First-principles data

Calculations on aqueous [VO2F3]²⁻ (trigonal bipyramidal, singlet) with B3LYP-D4/C-PCM with no outer waters yield a shortest V–F bond distance of 1.891 Å, a d_max(V–F) of 1.912 Å and a bond distance between vanadium and the oxo oxygen of 1.634 Å.